DFT results

r2SCAN run on Ga2AlPAs2 (P3m1), Si substituting for Al (next to 1 As and 3 P), 1 in 8 finished: unit-cell edge length a = 3.959 Å, c-axis length = 19.33 Å, volumetric strain based on volume per atom = -0.395 %
PBEsol run on Ca₂CdSb₂(110) surface (Pnma), d_slab = 7.7 Å finished: E_vac − E_CBM = 3.49 eV